DFT results

According to r2SCAN+rVV10, C24H16Cl2Cu2N2O2 (P-1) has a hole density of states mass of 8.7 m_e, an effective density of valence states at 300 K of 6.4e+20 per cm³ and a distance to the next valence band of 0.00 eV.
According to r2SCAN+rVV10, C4H17N2O12P3Zn2 (Pc) has a hole density of states mass of 12 m_e, an effective density of valence states at 300 K of 1.1e+21 per cm³ and a distance to the next valence band of 0.00 eV.
At the r2SCAN+rVV10 level, RhSbS4 (C2/m) shows a hole density of states mass of 4.2 m_e, an effective density of valence states at 300 K of 2.2e+20 per cm³ and a distance to the next valence band of 0.23 eV.
According to r2SCAN+rVV10, PdTi2S6 (P-1) has a hole density of states mass of 3.1 m_e, an effective density of valence states at 300 K of 1.4e+20 per cm³ and a distance to the next valence band of 0.24 eV.
At the r2SCAN+rVV10 level, Sn3GeS4 (Pm) shows a hole density of states mass of 0.94 m_e, an effective density of valence states at 300 K of 2.3e+19 per cm³ and a distance to the next valence band of 0.28 eV.
According to r2SCAN+rVV10, SnGe2TeSe2 (Cmc2_1) has a hole density of states mass of 0.61 m_e, an effective density of valence states at 300 K of 1.2e+19 per cm³ and a distance to the next valence band of 0.00 eV.
At the r2SCAN+rVV10 level, TbBiBr6 (C2) shows a hole density of states mass of 4.8 m_e, an effective density of valence states at 300 K of 2.6e+20 per cm³ and a distance to the next valence band of 0.19 eV.
According to r2SCAN+rVV10, BiCmBr6 (C2) has a hole density of states mass of 3.7 m_e, an effective density of valence states at 300 K of 1.8e+20 per cm³, a distance to the next valence band of its spin of 0.03 eV and a distance to the valence top of the other spin of 0.10 eV.
According to r2SCAN+rVV10, NaOsOCl4 (C2/m) has a hole density of states mass of 4.7 m_e, an effective density of valence states at 300 K of 2.6e+20 per cm³ and a distance to the next valence band of its spin of 0.02 eV.
According to r2SCAN+rVV10, UO2(SeO3) (P2_1/m) has a hole density of states mass of 3.3 m_e, an effective density of valence states at 300 K of 1.5e+20 per cm³ and a distance to the next valence band of 0.18 eV.
According to r2SCAN+rVV10, P (P2/m) has a hole density of states mass of 1.4 m_e, an effective density of valence states at 300 K of 4.2e+19 per cm³ and a distance to the next valence band of 1.36 eV.
At the r2SCAN+rVV10 level, LaAgI4 (C2/m) shows a hole density of states mass of 1.5 m_e, an effective density of valence states at 300 K of 4.6e+19 per cm³ and a distance to the next valence band of 0.39 eV.
At the r2SCAN+rVV10 level, SrPbBr4 (C2/m) shows a hole density of states mass of 2.4 m_e, an effective density of valence states at 300 K of 9.2e+19 per cm³ and a distance to the next valence band of 0.58 eV.
At the r2SCAN+rVV10 level, LuSAt (Pmmn) shows a hole density of states mass of 0.66 m_e, an effective density of valence states at 300 K of 1.3e+19 per cm³ and a distance to the next valence band of 0.38 eV.
At the r2SCAN+rVV10 level, C18H26Mo4N6O14 (P-1) shows a hole density of states mass of 11 m_e, an effective density of valence states at 300 K of 9.4e+20 per cm³ and a distance to the next valence band of 0.12 eV.
At the r2SCAN+rVV10 level, CdSb2Se4 (C2/m) shows a hole density of states mass of 1.0 m_e, an effective density of valence states at 300 K of 2.5e+19 per cm³ and a distance to the next valence band of 0.27 eV.